Calculated properties

Q: What does LC-ωPBE-D3(BJ)/SMD//B3LYP-D4 give for the reaction of OH⁻ with the SiGe oxide model cluster Ge(OH)<sub>3</sub>-OSiH<sub>3</sub> in water that breaks the Ge–O bond (6 additional explicit water molecules, 1 M etchant, associative mechanism) (remark: this method missed its lab check)?
A: The Gibbs energy barrier at 25 °C (largest rise from the reactants or any minimum reached first) is 31.4 kJ/mol and the log10 of the Eyring rate per bond in s⁻¹ (25 °C, 1 mol/L of etchant) is 7.3.

Task: estimate the r2SCAN+rVV10 result for a bilayer of PtSSe (Se-Pt-S from the bottom) on ZrS2 in AbC CbA stacking (sites lettered from the bottom, anions in capitals, strained to a common lattice) (remark: not checked against measurements).
Answer: energy relative to AbC AcB stacking 76.40 meV per unit cell, interlayer spacing between the facing atomic planes 3.664 Å and electrostatic potential step (vacuum above minus below) -537.3 mV

Q: What does transition-state theory on RPBE//r2SCAN+rVV10 give for the ligand transfer F* + Al(CH3)3 → CH3* + AlF(CH3)2, which hands CH3 to a top Sc atom (originally bonded to 6 F) on six-coordinated surface site of ScF<sub>3</sub>(100) (surface area of 1.62 nm² per cell) (remark: r2SCAN+rVV10 missed its lab check on barriers; a higher saddle may lie on the way; a lower path may exist; the products lie above the transition state)?
A: The log10 of the rate of crossing the barrier in s⁻¹ (from the gas at 1 Torr, per free site, 350 °C) is -6.2, the log10 of the rate constant of crossing the barrier in s⁻¹ (from the adsorbed state, 150 °C) is 3.7, the log10 of the rate constant of crossing the barrier in s⁻¹ (from the adsorbed state, 250 °C) is 5.2 and the log10 of the rate constant of crossing the barrier in s⁻¹ (from the adsorbed state, 350 °C) is 6.3.

Q: What does r2SCAN+rVV10//rev-vdW-DF2 give for the unimolecular surface reaction Me-amd* → CH<sub>3</sub>NC(CH<sub>3</sub>)NCH<sub>2</sub>* + H* on Al/Ru-terminated RuAl(110) (Me-amd: N,N'-dimethylacetamidinate) (remark: the same calculation in rev-vdW-DF2 missed its lab check; the slab's lower magnetic state isn't used)?
A: The activation barrier from the adsorbed reactant is 0.38 eV.